NaCr2OF5 (Pmc21) by r2SCAN+U => energy of formation -2.8 eV per atom
Lu4FeSbO10 (P2_1/c) by r2SCAN+U => volume 13 Å³ per atom